Calculated properties

Formula & Space group & System & Theory & log₁₀ D*(H) (value or upper bound, 600 K, 2% H vacancies, MD with a DFT-corrected MLIP) [cm²/s] & log₁₀ σ_H (ionic, 600 K, 2% of H sites vacant, MD with DFT-corrected potential, value or upper limit) [S/cm] & Activation energy for H diffusion with 2% H vacancies from MD with a DFT-corrected potential [eV] \\
\hline
trigonal Sr$_2$H$_3$I & No. 164 & element: H, temperature: 600, vacancies: 2 & PET-MAD corrected by r2SCAN, by classical dynamics & -5.65 & -0.45 & 0.17 \\